Computed values

| Crystal | Symmetry | System | Method | Remark | Result |
|---|---|---|---|---|---|
| the gas-phase dissociative ionization e⁻ + La(OH)3 → La(OH)2 + OH⁺ + 2 e⁻ | - | - | r²SCAN-D4//ωB97X-D3(BJ) | not checked against measurements | thermochemical threshold energy at 0 K 18.01 eV |
| MgIn3 | No. 221 | r²SCAN geometry | r²SCAN | - | mean Fermi velocity 15.1 ×10⁵ m/s |
| gas-phase dissociation HfF4(NMe3) → HfF4 + NMe3 | - | - | ωB97M-V//ωB97X-D3(BJ) | not checked against measurements | bond dissociation energy at 0 K 1.25 eV |
| reaction Ni(tmeda)* → Ni(CH3N(CH3)CH2CHN(CH3)CH3)* + H* on Si-terminated NiSi2(111) | - | tmeda: tetramethylethylenediamine | rev-vdW-DF2 | this method puts whole depositions too far uphill | reaction energy (each species adsorbed separately) 0.06 eV |
| pristine (010) facet of Pnma NiSi (smallest lattice constant b) | - | O atom (in OH; bonded to H, and to Si of the surface; accepting an H bond from O) of reacted H2O2 (split into 2 × OH (on Si)), adsorption density 0.89 nm⁻² | PBEsol ΔSCF on r²SCAN+rVV10 geometries | not checked against measurements; the thin slab distorts; the surface is metastable, as it has a lower form; other products may be lower | core-level O 1s binding-energy shift (relative to O bonded to H and O in gaseous H2O2, after adding the adsorbate-free surface's work function) -4.16 eV |
| amorphous InGaZnO_x (In/Ga/Zn molar ratio 3/1/2) | - | In atom (bonded to 6 O; to 5 O without the defect; 3.66 Å from the defect) at interstitial H (charge +1; as a hydroxyl; nearest metals In at 2.6 Å, In at 2.6 Å, In at 2.7 Å, In at 3.1 Å and In at 3.3 Å) | r²SCAN | not checked against measurements; a learned potential made the glass; without the cell's charged background, about 0.2 eV higher per unit of positive charge; with the core hole its sign may differ | initial-state In 1s binding-energy shift (relative to its element's mean in the defect-free film) -0.28 eV; initial-state In 1s binding-energy shift (relative to the same atom without the defect) 0.05 eV |
| clean (100) surface of TiN | - | surface Ti atom (bonded to 5 N, and to O of the adsorbate; 0.1 Å below the adsorbate-free surface's top heavy atom) beside intact adsorbed SiMe3(OEt), adsorption density 0.86 nm⁻² | r²SCAN on r²SCAN+rVV10 geometries | - | Bader charge of Ti (ground state) 1.86 e; Bader charge of Ti (with the core hole, counting its charge) 1.49 e |
| Ti(CH2)(CH3)* dissociation to Ti(CH3)* + CH2* on Al3Ti(110)-Al | - | - | optB88-vdW//rev-vdW-DF2 | the same calculation in rev-vdW-DF2 missed its lab check; the saddle has no imaginary mode on a rigid slab | activation barrier from the adsorbed reactant 0.91 eV |